indium gallium oxide (amorphous, 1 In per 5 Ga), O atom (bonded to 1 In and 3 Ga; to 3 Ga without the defect; 2.55 Å from the defect) at an O vacancy holding two H (charge 0; as two H on metals; the missing O was bonded to 1 In and 2 Ga; nearest metals Ga at 2.0 Å, In at 2.0 Å, Ga at 2.4 Å, Ga at 3.0 Å and Ga at 3.2 Å) by HSE06 on r2SCAN geometries (remark: such values missed their lab check; a learned potential made the glass) => quadrupole coupling C_Q of ¹⁷O 2.06 MHz
aqueous cleavage of the Si-Ge bond of SiH-Ge at a corner of a ten-atom cage cut from silicon and capped with H, as on a (111) face, with Si elsewhere (a cluster model of SiGe) by HF, associative pathway, 3 additional explicit waters, etchant concentration 1 mol/L by r2SCAN-D4/SMD//B3LYP-D4 (remark: this method missed its lab check; the change with temperature is unreliable; rough, as its top isn't a saddle; ωB97M-V's barriers for Ge and SiGe are far above those from measured etch rates) => log10 of the Eyring rate per bond in s⁻¹ (80 °C, 1 mol/L of etchant) -5.4
otherwise clean GaSb(110), reaction Ga(C2H5)2* → GaC2H5* + H* + C2H4(g) (β-hydride elimination; the group's β H atom goes to a surface Ga atom that is three or more bonds from its site) at two bonded surface atoms (Ga-H and Sb-Ga(C2H5)2), 1.58 nm² cell by transition-state theory on rev-vdW-DF2//r2SCAN+rVV10 (remark: not checked against measurements; the products lie above the transition state) => log10 of the rate constant of crossing the barrier in s⁻¹ (400 °C) 4.1, log10 of the rate constant of crossing the barrier in s⁻¹ (550 °C) 5.7, log10 of the rate constant of crossing the barrier in s⁻¹ (700 °C) 6.8
indium gallium oxide (amorphous, 1 In per 1 Ga), O atom (bonded to 3 In; 2.64 Å from the defect) at an O vacancy holding one H (charge -1; as H on metal; the missing O was bonded to 4 In; nearest metals In at 2.0 Å, In at 2.1 Å, In at 2.3 Å, In at 2.4 Å and In at 3.8 Å) by DFT-r2SCAN (remark: such values missed their lab check; a learned potential made the glass; it may ionize in a larger cell; metals trap two of the electrons, and in HSE06 such forms are almost never as stable as charge +1) => quadrupole coupling C_Q of ¹⁷O 3.00 MHz, field-gradient asymmetry η 0.82
bare Co(0001), surface Co atom (bonded to H and 9 Co; level with the adsorbate-free surface's top heavy atom; one of 2 alike) beside the adsorbed product of the step OMe* → H2C=O* + H* (earlier: OMe is adsorbed alone), coverage 1.19 per nm² by PBEsol ΔSCF on r2SCAN+rVV10 geometries (remark: its calibration, in a metal, may not carry over; the product may have lower forms; about the mean of a spin-split line) => core-level Co 2p3/2 binding energy (from the Fermi level, calibrated to one measured line) 778.15 eV
H_i defect in amorphous In-Sn oxide, cation ratio In:Sn = 9:1, E_F = E_CBM, μ = ½E(H₂) by HSE06 (relaxed in HSE06) (remark: a learned potential made the glass; not checked against measurements) => standard deviation over samples of the formation energy at the most stable site (charge +1) 0.19 eV, standard deviation over samples of the formation energy at the most stable site (charge -1, counting only the hydride at -1) 0.18 eV
HfZrO₄ in Pc, No. 7, W_Hf, polar orthorhombic phase, Hf and Zr in alternate (001) planes, charge -2, spin 1, about C1 symmetry, nucleus: W with 6 O at 2.07 to 2.28 Å and 1 Zr at 2.87 Å, part of the defect and with the most spin by DFT-HSE06 (remark: this charge is never the stable one) => net spin on the atom (in its Voronoi cell) 1.616 electrons, net s spin on the atom (in its PAW sphere) 0.090 electrons, net p spin on the atom (in its PAW sphere) 0.003 electrons, net d spin on the atom (in its PAW sphere) 1.485 electrons
α-cristobalite SiO2(101) with 4.9 single silanols per nm², band of the O-H stretch of hydrogen-bonded OH bonded to Si (one mode per cell) at the reacting site after the step O-HfBr3* + H2S → O-HfBr2(SH)* + HBr (earlier: HfBr4 binds at O-H and loses Br as HBr), 1.6 nm² cell by rev-vdW-DF2 (remark: the product may have lower forms) => mean length of the stretching bonds 0.992 Å
ZnO in P6₃mc, No. 186, B4 structure, biaxial tension with ε_xx = ε_yy and σ_zz = 0, z ⊥ (112̄0) by DFT-r2SCAN => strain energy (at 12% biaxial strain) 226.0 meV/atom, strain energy (at 13% biaxial strain) 263.0 meV/atom, strain energy (at 13.5% biaxial strain) 280.6 meV/atom, strain energy (at 14% biaxial strain) 301.2 meV/atom, strain energy (at 14.2% biaxial strain) 310.7 meV/atom, strain energy (at 14.5% biaxial strain) 319.6 meV/atom
P on Si's site near the interface of HfO2/SiO2 on Si(001), at a depth of 2.1 Å in Si, measured from interface 1 between its upper (001) face and SiO₂ by DFT-HSE06 (remark: one site in one model; one charge is only metastable; includes a wider rearrangement of the stack; this method missed its lab check) => transition level above valence band of Si (0/-1) 1.19 eV
indium zinc oxide (amorphous, 2 In per 1 Zn), O atom (bonded to 3 In and 1 Zn at 2.05 to 2.17 Å), quenched sample no. 3, free of defects by DFT-r2SCAN (remark: such values missed their lab check; a learned potential made the glass) => quadrupole coupling C_Q of ¹⁷O 1.71 MHz, field-gradient asymmetry η 0.72
reaction RhF6* → RhF5* + F* on Si-terminated MnP-type RhSi(011) (axes b < a < c) precovered with 7.6 CH3 per nm², 1.58 nm² surface supercell by harmonic transition-state theory on r2SCAN+rVV10//rev-vdW-DF2 (remark: the same calculation in rev-vdW-DF2 missed its lab check on clean surfaces' barriers; the layer rearranges into a higher form than its reference, and a lower one may exist; the search may have missed a lower arrangement of the layer; may be too fast, as any rise to the separated fragments isn't counted) => log10 of the forward rate constant in s⁻¹ (200 °C) 9.5, log10 of the forward rate constant in s⁻¹ (300 °C) 10.1, log10 of the forward rate constant in s⁻¹ (400 °C) 10.4